DFT results

Crystal & Space group & Method & Remark & SrCuSi2–SrCuGe2 mixing energy (Cmcm endmembers as reference) [meV/atom] \\
\hline
Sr4Cu4Si7Ge & Cm & HSE & doubtful: it includes the strain energy of another functional's geometry & 1.773 \\
Sr4Cu4Si3Ge5 & Cm, #8 & GAM & doubtful: it includes the strain energy of another functional's geometry & 9.146 \\